{"formula": "Ca2ScIn3O8", "sg": "Cm", "xc": "HSE06", "density [g/cm³]": 5.707, "mean distance to the nearest neighbour [Å]": 2.148, "lattice constant a [Å]": 10.47, "lattice constant b [Å]": 3.174, "lattice constant c [Å]": 10.46, "β of the conventional cell [°]": 90.03}
{"formula": "Y2AlCoIr2", "sg": "C2/m", "xc": "r2SCAN", "density [g/cm³]": 10.45, "mean distance to the nearest neighbour [Å]": 2.656, "lattice constant a [Å]": 8.556, "lattice constant b [Å]": 5.588, "lattice constant c [Å]": 5.015, "β of the conventional cell [°]": 120.7}
{"formula": "La2Lu2Te2SeS", "sg": "P2/m", "xc": "r2SCAN", "density [g/cm³]": 7.505, "mean distance to the nearest neighbour [Å]": 2.889, "lattice constant a [Å]": 7.355, "lattice constant b [Å]": 4.193, "lattice constant c [Å]": 7.540, "β of the conventional cell [°]": 108.9}
{"formula": "W2Sb3", "sg": "C2/m", "xc": "r2SCAN", "density [g/cm³]": 11.35, "mean distance to the nearest neighbour [Å]": 2.736, "lattice constant a [Å]": 14.77, "lattice constant b [Å]": 3.401, "lattice constant c [Å]": 10.60, "β of the conventional cell [°]": 126.3}
{"formula": "Ba3SrPo4", "sg": "Pm-3m", "xc": "HSE06", "density [g/cm³]": 6.179, "mean distance to the nearest neighbour [Å]": 3.553, "lattice constant a [Å]": 7.106, "mean distance from Ba to its 6 nearest neighbours [Å]": 3.553, "mean distance from Sr to its 6 nearest neighbours [Å]": 3.553}
{"formula": "Cr3W3Os2S8", "sg": "P1", "xc": "r2SCAN", "density [g/cm³]": 9.310, "mean distance to the nearest neighbour [Å]": 2.306, "lattice constant a [Å]": 6.215, "lattice constant b [Å]": 6.260, "lattice constant c [Å]": 6.333, "mean distance from W to its 5 nearest neighbours [Å]": 2.465}
{"formula": "Cs2PbSnGeTe4", "sg": "Cm", "xc": "HSE06", "density [g/cm³]": 5.514, "mean distance to the nearest neighbour [Å]": 3.080, "lattice constant a [Å]": 18.72, "lattice constant b [Å]": 4.393, "lattice constant c [Å]": 9.640, "β of the conventional cell [°]": 116.8}
{"formula": "Hf2V3W4", "sg": "Immm", "xc": "r2SCAN", "density [g/cm³]": 14.20, "mean distance to the nearest neighbour [Å]": 2.643, "lattice constant a [Å]": 3.167, "lattice constant b [Å]": 9.508, "lattice constant c [Å]": 9.671, "mean distance from Hf to its 14 nearest neighbours [Å]": 2.997}
{"formula": "In2Al5GaTeSe3S4", "sg": "Cm", "xc": "HSE06+D3", "density [g/cm³]": 3.786, "mean distance to the nearest neighbour [Å]": 2.439, "lattice constant a [Å]": 34.13, "lattice constant b [Å]": 3.748, "lattice constant c [Å]": 6.474, "β of the conventional cell [°]": 100.9}
{"formula": "KGaS2", "sg": "Pna21", "xc": "r2SCAN", "density [g/cm³]": 2.811, "mean distance to the nearest neighbour [Å]": 2.478, "lattice constant a [Å]": 6.394, "lattice constant b [Å]": 10.07, "lattice constant c [Å]": 6.345, "mean distance from Ga to its 4 nearest neighbours [Å]": 2.292}
{"formula": "Co4IrPtCu4Al6", "sg": "Fmm2", "xc": "PBEsol", "density [g/cm³]": 8.896, "mean distance to the nearest neighbour [Å]": 2.457, "lattice constant a [Å]": 5.718, "lattice constant b [Å]": 8.116, "lattice constant c [Å]": 16.72, "mean distance from Pt to its 12 nearest neighbours [Å]": 2.650}
{"formula": "Al8C2S5O3", "sg": "P1", "xc": "HSE06", "density [g/cm³]": 2.552, "mean distance to the nearest neighbour [Å]": 1.965, "lattice constant a [Å]": 5.603, "lattice constant b [Å]": 5.747, "lattice constant c [Å]": 9.873, "mean distance from O to its 3 nearest neighbours [Å]": 1.846}